First-principles data

At the r²SCAN level, tetragonal ScPb2VO6 (#123) shows an a of 4.007 Å, a c-axis lattice parameter of 7.876 Å, a density of 7.960 g/cc and an average nearest-neighbour interatomic distance of 2.087 Å.

According to HSE, monoclinic Ba3In2As2P2 (#8) (+1.5% equibiaxial strain in (001)) has an a of 15.18 Å, a b lattice parameter of 4.495 Å, a c-axis lattice parameter of 10.94 Å, a density of 4.830 g/cc, an average nearest-neighbour interatomic distance of 2.788 Å and a shortest Ba nearest-neighbour distance of 3.108 Å.